Calculated properties

InGaZnO$_{4}$ (amorphous, low density, 5.53 g/cm³), In atom (neighbours O at 2.06, 2.13, 2.18, 2.21, 2.22 and 2.33 Å; nearest metal Ga at 3.02 Å; 3.66 Å from the defect) at an O vacancy holding one H (charge 0; as H on metal; the missing O was bonded to 3 In and 1 Ga; nearest metals Ga at 1.9 Å, In at 2.6 Å, In at 2.6 Å, In at 3.2 Å and Ga at 3.2 Å) by DFT-r2SCAN (remark: not checked against measurements; a learned potential made the glass; this method's Ga and In couplings were 30 to 70% too small in two measured radicals; the isotropic part lacks core polarization; this form is never the stable one in HSE06) => A$_{iso}$(¹¹⁵In) 26.0 MHz, smallest-magnitude eigenvalue of the In-115 hyperfine matrix 23.5 MHz, middle eigenvalue of the In-115 hyperfine matrix (ordered by magnitude) 24.1 MHz, principal ¹¹⁵In hyperfine coupling constant of greatest magnitude 30.4 MHz